Simulation summary

According to r²SCAN, V3MnAl2 in P4mm, #99 has an absorption of a small sphere in water (400 to 700 nm) of 9.8 μm²/μm³ and an absorption of a small sphere in water (700 to 1350 nm) of 2.9 μm²/μm³.

According to r²SCAN+rVV10, CaYCuTe2Se in Cmcm, #63 has a mean Bader basin volume (Ca) of 14.9 Å³, a mean Bader basin volume (Y) of 15.4 Å³, a mean Bader basin volume (Cu) of 15.4 Å³, a mean Bader basin volume (Te) of 39.6 Å³ and a mean Bader basin volume (Se) of 30.6 Å³.